{"compound": "iron lead tantalum oxide (FePb₂TaO₆)", "space_group": "No. 87", "method": "GGA-PBEsol", "remark": "not the ground state", "minimum optical phonon frequency ω_min at the Γ point (imaginary modes negative) [cm-1]": -69.79}
{"compound": "titanium iridium nickel germanide (TiIrNi₂Ge₂)", "space_group": "No. 99", "method": "HSE", "minimum optical phonon frequency ω_min at the Γ point (imaginary modes negative) [cm-1]": 34.12}
{"compound": "LaMoO4", "space_group": "I41/amd", "method": "GGA-PBEsol", "minimum optical phonon frequency ω_min at the Γ point (imaginary modes negative) [cm-1]": -260.7}
{"compound": "cadmium zirconium nitride (CdZrN₂)", "space_group": "No. 141", "method": "GGA-PBEsol", "minimum optical phonon frequency ω_min at the Γ point (imaginary modes negative) [cm-1]": -56.74}
{"compound": "ordered In₀.₈Al₀.₁Ga₀.₁P₀.₆As₀.₄", "space_group": "No. 5", "method": "PET-OMAD-S (machine-learned potential)", "minimum optical phonon frequency ω_min at the Γ point (imaginary modes negative) [cm-1]": 45.34}
{"compound": "SbAl₂NAs₂", "space_group": "No. 44", "method": "SevenNet-l3i5 (machine-learned potential)", "minimum optical phonon frequency ω_min at the Γ point (imaginary modes negative) [cm-1]": 66.47}
{"compound": "RePd12", "space_group": "Im-3", "method": "PET-OMat-S (machine-learned potential)", "minimum optical phonon frequency ω_min at the Γ point (imaginary modes negative) [cm-1]": 79.97}
{"compound": "InB₆Sb₇", "space_group": "No. 146", "method": "SevenNet-0+D3(BJ) (machine-learned potential)", "minimum optical phonon frequency ω_min at the Γ point (imaginary modes negative) [cm-1]": 60.66}
{"compound": "PdV2AsTe", "space_group": "P21/m", "method": "SevenNet-0 (machine-learned potential)", "minimum optical phonon frequency ω_min at the Γ point (imaginary modes negative) [cm-1]": 59.51}
{"compound": "Ni4CuIn", "space_group": "F-43m", "method": "r²SCAN", "minimum optical phonon frequency ω_min at the Γ point (imaginary modes negative) [cm-1]": 97.56}
{"compound": "lithium iridium oxide (Li₅IrO₄)", "space_group": "No. 12", "method": "MACE-MPA-0 (machine-learned potential)", "minimum optical phonon frequency ω_min at the Γ point (imaginary modes negative) [cm-1]": 115.2}
{"compound": "Cd₄OTe₃", "space_group": "No. 156", "method": "GGA-PBEsol", "minimum optical phonon frequency ω_min at the Γ point (imaginary modes negative) [cm-1]": -80.82}
{"compound": "Ga2AlN2P", "space_group": "Imm2", "method": "MACE-MPA-0 (machine-learned potential)", "minimum optical phonon frequency ω_min at the Γ point (imaginary modes negative) [cm-1]": 114.0}
{"compound": "K2CdCl4", "space_group": "C2/m", "method": "LDA", "minimum optical phonon frequency ω_min at the Γ point (imaginary modes negative) [cm-1]": 73.84}
{"compound": "C₁₈H₁₅ClF₃NO", "space_group": "No. 1", "method": "rVV10", "remark": "doubtful: the cell isn't fully relaxed", "minimum optical phonon frequency ω_min at the Γ point (imaginary modes negative) [cm-1]": 29.88}
{"compound": "Tl3WO3F3", "space_group": "R3", "method": "SevenNet-0 (machine-learned potential)", "minimum optical phonon frequency ω_min at the Γ point (imaginary modes negative) [cm-1]": 25.87}
{"compound": "magnesium cadmium zinc sulfide (Mg₄CdZnS₆)", "space_group": "No. 10", "method": "r²SCAN+D4", "minimum optical phonon frequency ω_min at the Γ point (imaginary modes negative) [cm-1]": 66.88, "⟨ε∞⟩": 5.743, "n_avg (long-wavelength limit, mean over directions)": 2.397}
{"compound": "strontium palladium arsenide (SrPdAs)", "space_group": "No. 187", "method": "PET-MAD-S 1.6 (machine-learned potential)", "minimum optical phonon frequency ω_min at the Γ point (imaginary modes negative) [cm-1]": 107.3}
{"compound": "molybdenum vanadium telluride (Mo₃VTe₈)", "space_group": "No. 25", "method": "rVV10", "minimum optical phonon frequency ω_min at the Γ point (imaginary modes negative) [cm-1]": 23.13}
{"compound": "La₄SbP₂S", "space_group": "No. 10", "method": "HSE", "minimum optical phonon frequency ω_min at the Γ point (imaginary modes negative) [cm-1]": 78.44}
{"compound": "Zr6AgSn", "space_group": "Pm-3", "method": "PET-OMAD-S (machine-learned potential)", "minimum optical phonon frequency ω_min at the Γ point (imaginary modes negative) [cm-1]": 92.38}
{"compound": "Sr₂AuIn intermetallic", "space_group": "No. 38", "method": "GGA-PBEsol", "minimum optical phonon frequency ω_min at the Γ point (imaginary modes negative) [cm-1]": 60.71}
{"compound": "magnesium scandium selenide (MgSc₂Se₄)", "space_group": "No. 111", "method": "GGA-PBEsol", "minimum optical phonon frequency ω_min at the Γ point (imaginary modes negative) [cm-1]": 59.21, "⟨ε∞⟩": 5.686, "n_avg (long-wavelength limit, mean over directions)": 2.385, "birefringence n∥ − n⊥ relative to the optic axis": -0.101}
{"compound": "In₆AlAs₆Bi", "space_group": "No. 160", "method": "SevenNet-l3i5 (machine-learned potential)", "minimum optical phonon frequency ω_min at the Γ point (imaginary modes negative) [cm-1]": 19.83}
{"compound": "Au₂Pb intermetallic", "space_group": "No. 227", "system": "-0.5% biaxial strain in the (001) plane", "method": "r²SCAN", "minimum optical phonon frequency ω_min at the Γ point (imaginary modes negative) [cm-1]": -26.05}
{"compound": "FeMn5", "space_group": "P4/mmm", "method": "SevenNet-l3i5 (machine-learned potential)", "minimum optical phonon frequency ω_min at the Γ point (imaginary modes negative) [cm-1]": 98.12}
{"compound": "VRhCoNi intermetallic", "space_group": "No. 47", "method": "MACE-MPA-0 (machine-learned potential)", "minimum optical phonon frequency ω_min at the Γ point (imaginary modes negative) [cm-1]": 152.3}
{"compound": "potassium lithium thallium arsenide (KLiTlAs)", "space_group": "No. 160", "method": "GGA-PBEsol", "minimum optical phonon frequency ω_min at the Γ point (imaginary modes negative) [cm-1]": 75.49}
{"compound": "barium manganese oxide (BaMnO₃)", "space_group": "No. 164", "method": "GGA-PBEsol", "remark": "not the ground state", "minimum optical phonon frequency ω_min at the Γ point (imaginary modes negative) [cm-1]": -193.7}
{"compound": "ordered Hf₀.₅Ti₀.₅S₂", "space_group": "No. 82", "method": "PET-MAD-S 1.6+D3(BJ) (machine-learned potential)", "minimum optical phonon frequency ω_min at the Γ point (imaginary modes negative) [cm-1]": 81.28}
{"compound": "Fe5Ni6Ga", "space_group": "C2/m", "method": "MACE-MPA-0 (machine-learned potential)", "minimum optical phonon frequency ω_min at the Γ point (imaginary modes negative) [cm-1]": 107.6}
{"compound": "Ca₂LaInCu₂Se₆", "space_group": "No. 6", "method": "SevenNet-l3i5 (machine-learned potential)", "minimum optical phonon frequency ω_min at the Γ point (imaginary modes negative) [cm-1]": 42.29}